compound, symmetry, method, result
MgHf2C, P63/mmc, r²SCAN, interband ε2 (0.5 eV) 28; interband ε2 (0.75 eV) 17; interband ε2 (1 eV) 20; interband ε2 (1.25 eV) 21; interband ε2 (1.5 eV) 17; interband ε2 (2 eV) 13
copper aluminum selenide CuAl2Se4, P-42m, r²SCAN, interband ε2 (3 eV) 0.53; interband ε2 (5 eV) 7.1
G-phase Ti6Ni7Al16, -, r²SCAN, interband ε2 (3 eV) 13; interband ε2 (5 eV) 11
Y-Ag-Ga-Al compound YAgGa2Al2, P-3m1, r²SCAN, interband ε2 (0.5 eV) 68; interband ε2 (0.75 eV) 57; interband ε2 (1 eV) 43; interband ε2 (1.25 eV) 38; interband ε2 (1.5 eV) 34; interband ε2 (2 eV) 27
Cu-Ag-Ga compound CuAgGa4, P4/mmm, r²SCAN, interband ε2 (3 eV) 9.0; interband ε2 (5 eV) 3.6
Ti3AsN, Cmcm, r²SCAN, interband ε2 (0.5 eV) 63; interband ε2 (0.75 eV) 50; interband ε2 (1 eV) 39; interband ε2 (1.25 eV) 35; interband ε2 (1.5 eV) 30; interband ε2 (2 eV) 20
Mg-Cu-Zn compound MgCu4Zn8, I4/mmm, r²SCAN, interband ε2 (0.5 eV) 110; interband ε2 (0.75 eV) 93; interband ε2 (1 eV) 97; interband ε2 (1.25 eV) 62; interband ε2 (1.5 eV) 50; interband ε2 (2 eV) 25
Ti-Mn-Fe compound TiMn2Fe, F-43m, r²SCAN, interband ε2 (0.5 eV) 46; interband ε2 (0.75 eV) 47; interband ε2 (1 eV) 56; interband ε2 (1.25 eV) 65; interband ε2 (1.5 eV) 45; interband ε2 (2 eV) 30
strontium chromium nitride SrCrN3, Cmcm, r²SCAN, interband ε2 (0.5 eV) 8.8; interband ε2 (0.75 eV) 8.0; interband ε2 (1 eV) 11; interband ε2 (1.25 eV) 28; interband ε2 (1.5 eV) 19; interband ε2 (2 eV) 14
lithium strontium antimonide Li4Sr3Sb4, Immm, r²SCAN+rVV10, interband ε2 (0.5 eV) 0.88; interband ε2 (0.75 eV) 0.71; interband ε2 (1 eV) 1.5; interband ε2 (1.25 eV) 1.5; interband ε2 (1.5 eV) 2.2; interband ε2 (2 eV) 3.2
Hf-Ti-Nb compound HfTi2Nb, P4/mmm, r²SCAN, interband ε2 (3 eV) 15; interband ε2 (5 eV) 11
strontium yttrium sulfide Sr3Y4S8, C2/m, r²SCAN+rVV10, interband ε2 (0.5 eV) 0.95; interband ε2 (0.75 eV) 1.4; interband ε2 (1 eV) 0.83; interband ε2 (1.25 eV) 0.55; interband ε2 (1.5 eV) 0.65; interband ε2 (2 eV) 0.52